Formula, Case, Method, Remark, Segregation energy from substitutional solution in bulk molybdenum (negative when the solute is bound) [eV]
Bi at the Σ19 (116)[1-10] symmetric tilt grain boundary in bcc Mo, "substituting for Mo 2.6 Å from the boundary plane, one solute atom per 0.61 nm²", r2SCAN, this method missed its lab check, -1.89